Computed values

| formula | symmetry | method | result | experiment |
|---|---|---|---|---|
| MoCu | P63/mmc | r²SCAN | density ρ 8.795 g/cm^3; mean nearest-neighbour distance 2.478 Å; cell parameter a 3.759 Å; cell parameter along the c axis 4.922 Å; avg. NN distance at the Mo site (6 neighbors) 2.495 Å | - |
| Pb2BeS3 | Immm | r²SCAN | density ρ 6.586 g/cm^3; mean nearest-neighbour distance 2.558 Å; cell parameter a 3.646 Å; length of lattice vector b 5.796 Å; cell parameter along the c axis 12.40 Å; avg. NN distance at the Be site (6 neighbors) 2.539 Å | - |
| MgCd2Se2Te | Cmc2_1 | r²SCAN | density ρ 4.940 g/cm^3; mean nearest-neighbour distance 2.650 Å; cell parameter a 4.399 Å; length of lattice vector b 22.84 Å; cell parameter along the c axis 7.156 Å; avg. NN distance at the Cd site (4 neighbors) 2.740 Å | - |
| SrLa2TiO6 | R-3 | r²SCAN | density ρ 5.763 g/cm^3; mean nearest-neighbour distance 2.104 Å; cell parameter a 6.033 Å; cell parameter along the c axis 13.96 Å; avg. NN distance at the Ti site (6 neighbors) 1.980 Å | - |
| TiSnSeTe3 | P3m1 | r2SCAN+rVV10 | density ρ 6.192 g/cm^3; mean nearest-neighbour distance 2.822 Å; cell parameter a 3.809 Å; cell parameter along the c axis 13.41 Å; avg. NN distance at the Sn site (6 neighbors) 2.890 Å | - |
| La5AgS8 | F-43m | r²SCAN | density ρ 4.134 g/cm^3; mean nearest-neighbour distance 2.779 Å; cell parameter a 11.94 Å; mean first-shell distance at the La site 2.878 Å | - |
| platinum | Cmcm | GGA-PBEsol | density ρ 21.41 g/cm^3; mean nearest-neighbour distance 2.718 Å; cell parameter a 2.718 Å; length of lattice vector b 4.727 Å; cell parameter along the c axis 4.710 Å; avg. NN distance at the Pt site (12 neighbors) 2.779 Å | Pt (Fm-3m): density 21.45 g/cm³ (pure) |
| SbS2 | P2_1 | r2SCAN+D3(BJ) | density ρ 4.289 g/cm^3; mean nearest-neighbour distance 2.317 Å; cell parameter a 7.208 Å; length of lattice vector b 10.33 Å; cell parameter along the c axis 8.058 Å; ∠(a, c) of the conventional cell 106.3 ° | - |